- WMoS3Se [P3m1], +2% biaxial strain in the (0001) plane, other dimensions held: rev-vdW-DF2 effective mass of electrons 0.61 mₑ
- O₄SiTi [Cmmm, orthorhombic], -1.5% biaxial strain in the (001) plane: PBEsol (remark: without LO-TO splitting) ω_max(Γ) 880 cm-1
- D022 Al₃Mo: LDA (remark: without LO-TO splitting) ω_max(Γ) 383 cm-1
- Br₁₂Cs₄GeSn [R3̄m, rhombohedral], +3.38% shear strain between [1-100] and [0001]: PBE+D3 calculated minimum direct band gap 0.990 eV
- HfPdSe₄ [P2/m, monoclinic], -3% biaxial strain in the (100) plane: rev-vdW-DF2 longest Pd–neighbour distance in the first coordination sphere 2.610 Å, out-of-plane strain normal to (100) 4.105 %
- GaLa₂O₆Sc [P4/mmm, tetragonal], at 20 GPa: LDA volume per atom 11 Å³/atom
- La2CH2 [I-4m2], at 4 GPa: r²SCAN a-axis length 4.050 Å, cell length c 14.25 Å, mass density 4.148 g/cm3, mean NN distance 2.337 Å, minimum first-shell coordination distance d_min of H 2.307 Å, longest H–neighbour distance in the first coordination sphere 2.382 Å
- MnTe [Cmcm]: LDA density of states within about 0.4 eV of the Fermi energy 0.496 states/eV per atom, largest single-site spin moment (m_max) 4.158 μ_B; vs experimental value: MnTe (NiAs type, P63/mmc): ordered moment 5 μB (for Mn)
- MnSiSr [P4/nmm, tetragonal]: r²SCAN (remark: doubtful: it includes the strain energy of another functional's geometry) formation energy -0.3 eV/atom
- half-Heusler NiSiTi: PBE effective mass of electrons 0.90 mₑ
- AsIn₄P₂Sb [Pm, monoclinic], +0.75% uniaxial strain along [001]: PBEsol volume per atom 28 Å³/atom
- Bi₂Th [P4/nmm, tetragonal]: r2SCAN+SOC formation energy -0.7 eV/atom
- AsGa₄P₃ [P4̄m2, tetragonal]: HSE06 calculated bandgap 2.1 eV; vs experimental value: GaP0.75As0.25 (alloy, F-43m): band gap 2.12 eV (300 K, indirect, single-crystal epitaxial film, optical measurement)
- LiNaNbO₆Ta [R3, rhombohedral]: HSE06@PBE calculated minimum direct band gap 5.119 eV
- CNa₂O₃ [C2/m, monoclinic], +3.6% biaxial strain in the (100) plane: r²SCAN (remark: doubtful) hole effective mass (harmonic mean over directions) 3.170 mₑ
- MnSe₂Zn [P3m1, trigonal]: revPBE magnetization M 1.2 μB per atom
- NbS₈TiW₂ [P3m1, trigonal], -1% biaxial strain in the (0001) plane: GFN1-xTB (tight binding) volume per atom 16 Å³/atom
- CdHgTe₂ [P3m1, trigonal], at 1 GPa: Stillinger-Weber (force field) (remark: without LO-TO splitting) ω_max(Γ) 202 cm-1
- Au₂BrF [I4₁md, tetragonal]: r2SCAN+D3(BJ)-ATM arithmetic mean of the Voigt and Reuss shear moduli 5.28 GPa, modulus of elasticity (Hill average) 14.80 GPa, elastic stiffness c11 33.04 GPa, elastic stiffness c12 13.19 GPa, elastic stiffness c13 24.27 GPa
- V2Bi2Ga2O9 [Pbam]: r²SCAN largest single-site spin moment (m_max) 1.780 μ_B
- MgO₂Zn [P3m1, trigonal], +3.6% uniaxial strain along [0001]: LDA calculated bandgap 1.8 eV; vs experimental value: Mg0.5Zn0.5O (alloy): band gap 4.5 eV (film, metastable solid solution)
- Ga4I7 [R-3m], on the lattice of Ga4Br7: LDA hole effective mass (harmonic mean over directions) 0.694 mₑ
- AlBiFe2O6 [R3], +1.5% uniaxial strain along [0001], other dimensions held: PBEsol effective mass of electrons 1.68 mₑ
- Co₃NiSi₈ [Cmmm, orthorhombic]: LDA longest Co–neighbour distance in the first coordination sphere 2.297 Å